First-principles data

Formula; Space group; Functional; Ferroelectric double-well depth [meV atom⁻¹]; Energy barrier for polarization reversal [meV atom⁻¹]
ScSb(BO3)2; R-3; r²SCAN, an upper bound; 0.0; 0.0